Simulation summary

compound; symmetry; case; theory; remark; defect formation energy [eV]
trigonal ordered Si0.5Ge0.25Sn0.25; P3m1; neutral Sn vacancy defect (Vac_Sn), 36-atom host supercell, chemical potentials taken from the elemental phases; r2SCAN+rVV10; doubtful: it includes the strain energy of another functional's geometry; 2.9